Ti₃TaAl₂C₂ in P3m1; r2SCAN; PDOS(E_F) of titanium 3d orbitals per eV per atom of Ti: 0.57; PDOS(E_F) of tantalum 5d orbitals per eV per atom of Ta: 0.51; PDOS(E_F) of aluminum 3p orbitals per eV per atom of Al: 0.13; PDOS(E_F) of carbon 2p orbitals per eV per atom of C: 0.028